Computed values

MoOBr$_{2}$* dissociation to MoBr$_{2}$* + O* at the (321) surface of molybdenum by harmonic transition-state theory on optB88-vdW//rev-vdW-DF2 (remark: the same calculation in rev-vdW-DF2 missed its lab check on barriers; a pose with a barely broken bond is lower; further bonds break past the saddle) -> log10(k$_{f}$/s⁻¹) at 200 °C 10.1, log10(k$_{f}$/s⁻¹) at 300 °C 10.6, log10(k$_{f}$/s⁻¹) at 400 °C 11.0
bare monoclinic WO3(001), ligand transfer O* + SOCl2 → O-SOCl* + Cl*, which hands Cl to a top W atom (originally bonded to 5 O), 1.08 nm² cell by RPBE//r²SCAN+rVV10 (remark: not checked against measurements) -> ΔE‡ relative to the adsorbed state 1.01 eV, E$_{TS}$ relative to the separated reactants 1.30 eV, effective barrier, defined as the largest rise from any state to a later state 1.30 eV
alpha-gallium nitride, H–As complex (H$_\text{i}$–As$_\text{N}$), lowest-energy configuration for each charge state by r2SCAN meta-GGA (remark: not checked against measurements) -> transition level (-/+) above E$_{v}$ 2.07 eV, d(E$_{T}$ − E$_{V}$)/dp, +1/-1 level -5 meV/GPa, pressure derivative of the (+1/-1) level depth below the conduction-band minimum 41 meV/GPa
the gas-phase dissociative ionization e⁻ + ZrH2F2 → ZrH2F + F⁺ + 2 e⁻ by ωB97M-V//ωB97X-D3(BJ) (remark: not checked against measurements) -> thermochemical reaction threshold ΔE(0 K) 24.33 eV
diamond cubic Si (Fd-3m), interstitial C next to interstitial H, charge -1, C1 symmetry, local vibrational mode: the 3rd highest of 6, a bend or wag of H across its bond to C by HSE06 at r²SCAN's lattice -> harmonic frequency calculated in the 64-atom host supercell with one k-point 957 cm⁻¹
gaseous AlCl(NEtMe), name: chloro(ethylmethylamido)aluminium by ωB97M-V without VV10//ωB97X-D3(BJ) (remark: not checked against measurements) -> isotropic static electronic polarizability 14.1 Å3
(2×2)-O/Ru(0001) (0.25 ML, hcp hollow), I atom (bonded to 3 Ru of the surface; one of 3 alike) of reacted SiI4 (split into ISi (on O and Ru) and 3 × I (on Ru)), surface coverage 0.99 nm⁻² by r²SCAN ΔSCF on r²SCAN+rVV10 geometries (remark: not checked against measurements; other products may be lower) -> I 3d5/2 core-level shift (CLS) from I bound to Si in gas-phase SiI$_{4}$ after conversion to the vacuum scale by adding the adsorbate-free surface's work function -1.63 eV, initial-state contribution to the I 3d5/2 core-level shift relative to I bonded to Si in gas-phase SiI$_{4}$, with the work function of the adsorbate-free surface added 1.09 eV, final-state relaxation contribution to the I 3d5/2 chemical shift from iodine bonded to silicon in the free SiI$_{4}$ molecule, vacuum-referenced by adding the adsorbate-free surface's work function -2.72 eV
complex between the products Si(OH)(CH$_{3}$)$_{3}$ and SiCl(OSiH$_{3}$)$_{3}$ of the gas-phase reaction of SiCl(CH$_{3}$)$_{3}$ with Si(OH)(OSiH$_{3}$)$_{3}$, singlet; second reactant: a molecular model of a lone silanol; surface modeled: silica by ωB97M-V//ωB97X-D3(BJ) (remark: not checked against measurements) -> enthalpy at 298 K with respect to the infinitely separated reactants -4.4 kJ mol⁻¹
amorphous In-Ga-Zn oxide (In:Ga:Zn = 2:1:2), In atom (bonded to 6 O; 3.92 Å from the defect) at interstitial H (charge -1; as H on metal; nearest metals In at 1.9 Å, In at 2.0 Å, Zn at 3.1 Å, Zn at 3.2 Å and In at 3.3 Å) by LAK on r²SCAN geometries (remark: such values missed their lab check, which had only other elements; a learned potential made the glass; the structure isn't a minimum in HSE06; usually not the lowest form at this charge; the sign means little, as η is near 1) -> C_Q (e²qQ/h) of ¹¹⁵In -150 MHz
clean tungsten (110) surface, inhibitor layer of N,N-dimethylaniline (bound by PhNMe2 → C8H10N* + ½ H2), cell footprint 1.48 nm² by r²SCAN+rVV10 (remark: this method missed its lab check on layers' densities and losses; its electronic state is in doubt) -> ΔE$_{rxn}$ per added molecule, 2 → 2.7 nm⁻² 1.16 eV
amorphous InGaO_x (In/Ga = 1/1), Ga atom (bonded to 4 O; to 5 O without the defect; 2.65 Å from the defect) at an O vacancy holding one H (charge -1; as H on metal; the missing O was bonded to 3 In and 1 Ga; nearest metals Ga at 1.7 Å, In at 1.8 Å, In at 2.5 Å, Ga at 3.6 Å and Ga at 3.7 Å) by r2SCAN meta-GGA (remark: not checked against measurements; a learned potential made the glass; metals trap two of the electrons, and in HSE06 such forms are almost never as stable as charge +1; without the cell's charged background, about 0.2 eV higher per unit of positive charge; with the core hole its sign may differ) -> Ga 1s XPS binding energy shift (initial-state approximation) referenced to the mean of all Ga sites in the defect-free film 0.24 eV, defect-induced initial-state shift in the Ga 1s binding energy of the same atom 0.28 eV
antipolar orthorhombic Pbca Hf$_{0.5}$Zr$_{0.5}$O$_{2}$ with a titanium cation fraction of 12.5%, cell and ions relaxed to zero stress, single Hf$_{14}$Zr$_{14}$Ti$_{4}$O$_{64}$ SQS cell by DFT (PBEsol) (remark: not checked against measurements) -> short lattice constant of the pseudocubic cell 4.966 Å, intermediate edge length of the pseudocubic cell 5.028 Å, longest pseudocubic axis 5.199 Å
isolated neutral Ni–Nb atom pair, lowest electronic state found, relative to the separated-atom limit by scalar-relativistic LDA (remark: not checked against measurements) -> interaction energy ΔE$_{int}$ at 0.6 Å 997.8 eV, interaction energy ΔE$_{int}$ at 0.7 Å 534.8 eV, interaction energy ΔE$_{int}$ at 0.8 Å 297.5 eV, interaction energy ΔE$_{int}$ at 0.9 Å 172.2 eV, interaction energy ΔE$_{int}$ at 1 Å 101.6 eV, interaction energy ΔE$_{int}$ at 1.1 Å 59.61 eV
amorphous InGaZnO4 of low density (5.53 g/cm³), O atom (neighbours Ga at 1.88 Å (which has 4 O), Ga at 1.89 Å (5 O), Ga at 1.93 Å (5 O)), defect-free, quenched sample 7 by r2SCAN meta-GGA (remark: not checked against measurements; a learned potential made the glass) -> O 1s XPS binding energy shift (initial-state approximation) referenced to the mean of all O sites in the defect-free film 0.17 eV
lone Ru adatom on the Ir-alloyed Cu(100) surface, with Ir in 25% of top-layer sites by r²SCAN+rVV10 (remark: not checked against measurements; the adatom is metastable, as it's lower once it enters or rearranges the surface; the added element's arrangement is assumed) -> minimum activation energy for surface diffusion by hopping 1.019 eV, activation barrier for atomic exchange between the adatom and the surface layer 0.567 eV
zero-bias MIM junction of FE Hf$_{0.5}$Zr$_{0.5}$O$_{2}$(001) (Pca2_1) with W(110) on both sides, 8 cation planes thick, ordered alloy, bcc W strained to fit the film, abrupt single-domain model, polarization counted from cubic fluorite, with 1 O added for each outermost cation at its top interface, polarized away from the top interface by LDA on r²SCAN+rVV10 geometries (remark: the same calculation in HSE06 missed its lab check) -> electron Schottky barrier height with polarization pointing away from the interface 1.77 eV, electron Schottky barrier height with polarization pointing toward the interface 1.57 eV, Schottky barrier for holes Φ$_{Bp}$ (P away from the contact) 2.23 eV, hole SBH at the interface on the head side of the polarization vector 2.43 eV
CN adsorbate layer on the Si termination of TiSi(210) (axis convention b < c < a), 0.97 nm² of surface per periodic cell by r²SCAN+rVV10//rev-vdW-DF2 (remark: not checked against measurements; lies above a mixture of thinner and denser layers in rev-vdW-DF2) -> average formation energy per adsorbate at a coverage of 10.3 nm⁻², relative to gas-phase CH$_{4}$, NH$_{3}$ and H$_{2}$ 3.21 eV
beta-silicon nitride, vacancy–P complex (Vac$_\text{N}$–P$_\text{Si}$), charge -3, spin 1/2, on the N site with 3 Si at a mean 1.74 Å, about Cs symmetry, nucleus: N with 3 Si at 1.72 to 1.77 Å, 3.08 Å from the atom with the most spin, mean of 2 alike by HSE06 hybrid DFT (remark: its atoms moved far from the named sites) -> ¹⁴N A-tensor eigenvalue of smallest magnitude 13.2 MHz, intermediate-magnitude principal value of the ¹⁴N hyperfine tensor 13.4 MHz, largest-magnitude principal value of the ¹⁴N hyperfine tensor 18.5 MHz, core spin-polarisation contribution to the ¹⁴N Fermi contact term -1.38 MHz
model 3 of SiO$_{2}$ on polar 4H-SiC surfaces, model's 3 O atoms bonded to one C and one Si in the amorphous SiO2 in a stack by PBEsol on HSE06 geometries (remark: atoms' shifts narrowly missed their lab check; one small model of the interface) -> avg. initial-state O 1s CLS vs. mean BE in the a-SiO$_{2}$ interior 0.39 eV, min ΔE$_{B}$(O 1s, initial state) relative to the amorphous SiO$_{2}$ interior mean 0.25 eV, maximum initial-state O 1s binding energy minus the corresponding average inside the amorphous SiO$_{2}$ 0.61 eV
Si–Si bond scission by HF$_{2}$⁻ in water for the silicon model cluster Si(OH)$_{3}$–SiH$_{3}$, 3 added explicit waters, c(etchant) = 1 mol/L, along the associative path by r²SCAN-D4/SMD//B3LYP-D4 (remark: this method missed its lab check) -> maximum Gibbs energy rise from the reactants or any minimum to a later transition state at 25 °C 48.0 kJ mol⁻¹, log10(k$_{Eyring}$/s⁻¹) per bond at 25 °C with 1 mol/L etchant 4.4
gas-phase fragmentation reaction [PtCl2(CO)2]⁺ → [CO]⁺ + PtCl2(CO) by ωB97M-V//ωB97X-D3(BJ) (remark: not checked against measurements) -> dissociation energy D_0 6.23 eV
oxygen interstitial (O_i) in a-In-Ga-Zn-O with In:Ga:Zn = 2:1:3, at a site where it rests at charge 0 as a peroxide ion, with O bonded to Zn at 1.95 Å, Zn at 2.13 Å, In at 2.24 Å, and O bonded to Zn at 2.02 Å, Ga at 2.16 Å, Zn at 2.47 Å by DD-PBE0 (remark: a learned potential made the glass; not checked against measurements, and a related check on crystals missed; a single hole may be bound too weakly; one site in one model; includes a lasting rearrangement of the glass; a lower form of another sort isn't counted) -> double acceptor level (2-/-) below E$_{c}$ 1.57 eV, double acceptor level (2-/-) above E$_{v}$ 1.43 eV
a free-standing (101) film of 6 cation layers cut from tetragonal (P42/nmc) ZrO2, indexed on a 3.6 × 3.6 × 5.2 Å cell, bare, doped with 1 Ge for Zr per 45 Å² cell, dopants in the middle layers by r²SCAN on r²SCAN+rVV10 geometries (remark: not checked against measurements) -> solution energy E$_{sol}$ of Ge from rutile-type GeO$_{2}$, with release of monoclinic ZrO$_{2}$ 0.250 eV per Ge, absolute change on doping in the vacuum-level difference between the two faces 0.03 eV
cubic gallium phosphide, Ga vacancy defect, charge -1, spin 1, about C3v symmetry, nucleus: P with 4 Ga at 2.36 to 2.39 Å, 3.91 Å from the atom with the most spin, mean of 6 alike by DD-PBE0 on HSE06 geometries -> spin density integrated over the atom's Voronoi cell 0.041 electrons
adsorbate-free Ir(111), surface Ir atom (bonded to 9 Ir, and to O of the adsorbate; level with the adsorbate-free surface's top heavy atom) beside intact adsorbed H2O2, surface coverage 0.98 nm⁻² by r²SCAN ΔSCF on r²SCAN+rVV10 geometries (remark: at best metastable, as a reacted form is lower) -> Ir 4f7/2 binding energy (referenced to the Fermi level, calibrated to one measured line) 60.66 eV, ΔE$_{B}$(Ir 4f7/2) relative to the substrate line -0.15 eV, initial-state contribution to the Ir 4f7/2 core-level shift relative to the substrate peak -0.17 eV, screening component of the substrate-referenced iridium 4f7/2 binding-energy shift 0.02 eV
tungsten oxytetrachloride (No. 79) by r²SCAN+rVV10//rev-vdW-DF2 (remark: not checked against measurements; has imaginary modes) -> Gibbs free energy of formation at 200 °C in the harmonic approximation, from solid W, O$_{2}$ gas at 1 bar and Cl$_{2}$ gas at 1 bar -1.103 eV per atom, Gibbs free energy of formation at 300 °C in the harmonic approximation, from solid W, O$_{2}$ gas at 1 bar and Cl$_{2}$ gas at 1 bar -1.038 eV per atom, Gibbs free energy of formation at 400 °C in the harmonic approximation, from solid W, O$_{2}$ gas at 1 bar and Cl$_{2}$ gas at 1 bar -0.974 eV per atom
gas-phase reaction e + SiH$_{2}$FBr → SiH$_{2}$Br + F⁺ + 2e by PBE0-D3(BJ)//ωB97X-D3(BJ) (remark: not checked against measurements) -> thermochemical reaction threshold ΔE(0 K) 23.68 eV
gaseous MoH2Cl, name: chlorodihydridomolybdenum by ωB97X-D3(BJ) -> stockholder (Hirshfeld) charge on Mo 0.50 e, per-atom H Hirshfeld charge -0.14 e, stockholder (Hirshfeld) charge on Cl -0.23 e, Hirshfeld spin population on the Mo atom 2.85, Hirshfeld spin population ρ$_{spin}$ of each H 0.01, Hirshfeld spin population on the Cl atom 0.12
gaseous N2H4, name: hydrazine by binary-encounter-Bethe (BEB) theory on Hartree-Fock orbitals with an ωB97M-V threshold (remark: not checked against measurements) -> σ$_{ion}$ (total, electron impact, 12 eV) 0.263 Å², σ$_{ion}$ (total, electron impact, 15 eV) 0.812 Å², σ$_{ion}$ (total, electron impact, 20 eV) 1.74 Å², σ$_{ion}$ (total, electron impact, 30 eV) 3.37 Å², σ$_{ion}$ (total, electron impact, 50 eV) 4.87 Å², σ$_{ion}$ (total, electron impact, 70 eV) 5.28 Å²
gas-phase reaction Zr(NEtMe)(OMe)3 → ZrH(OMe)3 + MeN=CHMe by transition-state theory on CCSD(T)//PBE0-D3(BJ) (remark: not checked against measurements; the saddle lies below the separated products) -> lg(k∞/s⁻¹) at T = 200 °C -5.0, lg(k∞/s⁻¹) at T = 300 °C -1.8, lg(k∞/s⁻¹) at T = 400 °C 0.4
scandium trialuminide (No. 221), freestanding 0.72 nm (110) film, conduction along [001] at 300 K, decomposed by atomic-sphere projection, 5 layers of atoms, each face ending in aluminum by r2SCAN meta-GGA -> layer-resolved ballistic conductance fraction (layer 1 from the top, Al plane) 11.7 %, G$_{layer}$/G$_{total}$ (ballistic, layer 2 from the top, Al/Sc) 34.5 %, layer-resolved ballistic conductance fraction (layer 3 from the top, Al plane) 7.6 %
Σ17 (410)[001] symmetric tilt grain boundary in rutile TiO2 by DFT (PBEsol) (remark: from thin grains and few k-points, so it can be tenths of an eV off; the two grains' band edges are offset, which narrows the gap; may depend on the cell's size) -> highest occupied level relative to the bulk valence band maximum -0.14 eV, lowest empty level relative to the bottom of the bulk conduction band 0.08 eV